First-principles data

r²SCAN+rVV10 run on Rb2AsS3 (space group C2/m) finished: formation energy = -0.9 eV per atom